InGaZnO$_4$ quenched into the amorphous state at 3 K ps⁻¹, In atom (bonded to 6 O; 3.97 Å from the defect) at interstitial H (charge -1; as H on metal; nearest metals Zn at 1.6 Å, Zn at 1.8 Å, Ga at 2.8 Å, Ga at 3.0 Å and In at 3.1 Å) / HSE06 on r²SCAN geometries (remark: such values missed their lab check, which had only other elements; a learned potential made the glass; usually not the lowest form at this charge) / ¹¹⁵In nuclear quadrupole coupling constant (C_Q) 182 MHz